{"compound": "Er2Pt9Ga3", "space_group": "C2/c", "system": "(11-1) slab", "method": "r2SCAN", "surface energy [J/m2]": 1.6}
{"compound": "GaAlSe3", "space_group": "Cc", "method": "r2SCAN", "electronic permittivity by r2SCAN": 6.14}
{"compound": "Au5Al6O12", "space_group": "P-62m", "system": "(11-20) slab", "method": "r2SCAN", "surface energy [J/m2]": 1.1}
{"compound": "As2O3", "space_group": "P1", "method": "r2SCAN", "density [g/cm³]": 3.89, "cohesive energy [eV/atom]": 4.11, "experimental value": "As2O3 (phase not stated): density = 3.86 g/cm³ (printed as specific gravity); As2O3 (arsenolite, Fd-3m): cohesive energy = 4.1007 eV per atom (0 K)"}
{"compound": "Ca3Pd15Ag2", "space_group": "Cmmm", "system": "B(i)", "method": "r2SCAN", "binding energy of one added B atom [eV]": 1.96, "volume that one added B atom takes up [Å³]": 7.8, "change of the cell's net moment with one B atom added [μB]": 0.00}
{"compound": "Tl2Ir2O7", "space_group": "P3_121", "method": "r2SCAN", "calculated band gap [eV]": 0.0}
{"compound": "Be26GeS27", "space_group": "F-43m", "method": "r2SCAN", "volume [Å³/atom]": 15}
{"compound": "KTmZrSe4", "space_group": "P2/c", "system": "gap: HSE06, wavelength: 589, thickness: 500", "method": "r2SCAN+rVV10 with independent particles and HSE06's gap, at long wavelengths", "long-wave refractive index by independent particles": 2.51, "long-wave birefringence by independent particles": 0.330}
{"compound": "Sr3ScIrO6", "space_group": "R-3c", "method": "r2SCAN", "formation energy [eV/atom]": -2.8}
{"compound": "Sr16PtSn7O32", "space_group": "P2/m", "method": "r2SCANh", "volume [Å³/atom]": 15}
{"compound": "Mg3Cr2F12", "space_group": "P2_12_12", "method": "r2SCAN", "density [g/cm³]": 3.53, "energy above competing phases [meV/atom]": 40, "cohesive energy [eV/atom]": 4.78}
{"compound": "double perovskite Cs2NaScCl6", "space_group": "Fm-3m", "method": "r2SCAN", "formation energy [eV/atom]": -2.4}